We ran transition-state theory on rev-vdW-DF2//r2SCAN+rVV10 on the reaction HfCl4 → HfCl3* + Cl* at a full inhibitor layer of butanoic acid (bound by nPrCOOH → C4H7O* + O* + ½ H2; 4.0 per nm²) on clean (110) facet of W (1.48 nm² cell, gas at 10 Pa) (remark: not checked against measurements; a lower path may exist; from a constrained structure, not a true saddle; the inhibitors move aside, over an unknown barrier; the product can fall back, so it assumes a further step that takes 1 s; the top may be a constrained point on the way into the layer; with estimated vibrations) and found that its log10 of the net rate per site in s⁻¹ at 150 °C, ignoring competing reactions is -7.0, its log10 of the net rate per site in s⁻¹ at 250 °C, ignoring competing reactions is -8.3 and its log10 of the net rate per site in s⁻¹ at 350 °C, ignoring competing reactions is -9.2. When the reaction RuO4 → RuO4* (between the inhibitors) at a full inhibitor layer of butylphosphonic acid (bound by BuPO3H2 → PC4H10O3* + ½ H2; 5.7 per nm²), less one molecule per cell, on clean (0001) facet of Ru (1.57 nm² cell, gas at 10 Pa) is calculated with transition-state theory on rev-vdW-DF2//r2SCAN+rVV10 (remark: not checked against measurements; from a constrained structure, not a true saddle; its electronic state is in doubt; other bonds change too; the adsorbed precursor is ionized, so this holds only at about one per cell; the reference layer relaxed to a lower form; the top may be a constrained point on the way into the layer; with estimated vibrations), the log10 of the net rate per site in s⁻¹ at 150 °C, ignoring competing reactions is 4.3, the log10 of the net rate per site in s⁻¹ at 250 °C, ignoring competing reactions is 4.3 and the log10 of the net rate per site in s⁻¹ at 350 °C, ignoring competing reactions is 4.2. We ran transition-state theory on ωB97M-V//r2SCAN+rVV10 on the reaction [C2H5O]* + HfCl4 → Cl* + [C2H5O]HfCl3 at a full inhibitor layer of ethanol (bound by EtOH + OH* → C2H5O* + H2O; 5.4 per nm²) on amorphous Al2O3 with 7.2 OH/nm² (1.11 nm² cell, gas at 10 Pa) (remark: not checked against measurements; from a constrained structure, not a true saddle; one patch of a glass that a learned potential made; the slab has a lower form; with estimated vibrations) and found that its log10 of the net rate per site in s⁻¹ at 150 °C, ignoring competing reactions is 4.2, its log10 of the net rate per site in s⁻¹ at 250 °C, ignoring competing reactions is 4.1 and its log10 of the net rate per site in s⁻¹ at 350 °C, ignoring competing reactions is 4.0. When the reaction O-H* + Ru(cymene)(chd) → O-Ru(chd)(cymene·H)* (Ru(cymene)(chd) = (1,3-cyclohexadiene)(p-cymene)ruthenium) on methylated a-SiO2 representing SiOCH, with surface densities of 2.8 nm⁻² for Si-CH3 and 1.4 nm⁻² for OH (1.45 nm² cell, gas at 10 Pa) is calculated with transition-state theory on optB88-vdW//r2SCAN+rVV10 (remark: r2SCAN+rVV10 missed its lab check on sticking probabilities; a lower path may exist; one patch of a glass that a learned potential made; the product can fall back, so it assumes a further step that takes 1 s; the slab may have a lower form; with estimated vibrations), the log10 of the net rate per site in s⁻¹ at 150 °C, ignoring competing reactions is -11.2, the log10 of the net rate per site in s⁻¹ at 250 °C, ignoring competing reactions is -12.2, the log10 of the net rate per site in s⁻¹ at 350 °C, ignoring competing reactions is -12.9 and the log10 of the net rate per site in s⁻¹ at 450 °C, ignoring competing reactions is -13.3. We ran transition-state theory on rev-vdW-DF2//r2SCAN+rVV10 on the reaction HfCl4 → HfCl3* + Cl* at a full inhibitor layer of pivalic acid (bound by tBuCOOH → C5H9O2* + ½ H2; 3.4 per nm²), less one molecule per cell, on bare Cu(111) (1.48 nm² cell, gas at 10 Pa) (remark: not checked against measurements; the inhibitors move aside, over an unknown barrier; the product can fall back, so it assumes a further step that takes 1 s; with estimated vibrations) and found that its log10 of the net rate per site in s⁻¹ at 150 °C, ignoring competing reactions is -0.8, its log10 of the net rate per site in s⁻¹ at 250 °C, ignoring competing reactions is -0.5 and its log10 of the net rate per site in s⁻¹ at 350 °C, ignoring competing reactions is -0.3. We ran transition-state theory on HSE06-D3(BJ)//r2SCAN+rVV10 on the reaction N-H* + RuO4 → N-RuO3(OH)* on β-Si3N4(0001) surface with OH and NH densities of 6.0 and 6.0 nm⁻², respectively (1.50 nm² cell, gas at 10 Pa) (remark: r2SCAN+rVV10 missed its lab check on sticking probabilities; a lower path may exist; its electronic state is in doubt; the product can fall back, so it assumes a further step that takes 1 s; the slab has a lower form; with estimated vibrations) and found that its log10 of the net rate per site in s⁻¹ at 150 °C, ignoring competing reactions is -31.6, its log10 of the net rate per site in s⁻¹ at 250 °C, ignoring competing reactions is -27.9, its log10 of the net rate per site in s⁻¹ at 350 °C, ignoring competing reactions is -25.4 and its log10 of the net rate per site in s⁻¹ at 450 °C, ignoring competing reactions is -23.5. When the reaction MoCl5 → MoCl4* + Cl* at a full inhibitor layer of trimethylamine (bound by NMe3 → C3H8N* + ½ H2; 3.3 per nm²), less one molecule per cell, on clean (110) facet of Mo (1.54 nm² cell, gas at 10 Pa) is calculated with transition-state theory on r2SCAN+rVV10 (remark: not checked against measurements; from a constrained structure, not a true saddle; other bonds change too; with estimated vibrations), the log10 of the net rate per site in s⁻¹ at 250 °C, ignoring competing reactions is 4.1, the log10 of the net rate per site in s⁻¹ at 400 °C, ignoring competing reactions is 4.1 and the log10 of the net rate per site in s⁻¹ at 550 °C, ignoring competing reactions is 4.0. When the reaction [C6H13S]* + HfCl4 → Cl* + [C6H13S]HfCl3 at a full inhibitor layer of hexanethiol (bound by HexSH + OH* → C6H13S* + H2O; 4.2 per nm²), less one molecule per cell, on amorphous HfO2 with 6.7 OH per nm² (1.19 nm² cell, gas at 10 Pa) is calculated with transition-state theory on ωB97M-V//r2SCAN+rVV10 (remark: not checked against measurements; a lower path may exist; from a constrained structure, not a true saddle; in the adsorbed product the ligand only bridges to the surface; one patch of a glass that a learned potential made; the products lie above the transition state; the separated products may be too high; the top may be a constrained point on the way into the layer; with estimated vibrations), the log10 of the net rate per site in s⁻¹ at 150 °C, ignoring competing reactions is -9.4, the log10 of the net rate per site in s⁻¹ at 250 °C, ignoring competing reactions is -4.0 and the log10 of the net rate per site in s⁻¹ at 350 °C, ignoring competing reactions is -0.2.